InGaZnO4 (P2/m), Hf on In's site next to interstitial O, Ga and Zn ordered in rows, charge 0, spin 1/2, on the In site with 6 O at a mean 2.19 Å, about Cs symmetry, nucleus: In with 6 O at 2.08 to 2.31 Å, 2.08 Å from the atom with the most spin, mean of 2 alike; DD-PBE0 on HSE06 geometries (remark: this charge is never the stable one); ¹¹⁵In nuclear quadrupole coupling constant: 242 MHz; spin-up minus spin-down electron count in the atom's Voronoi cell: -0.004 electrons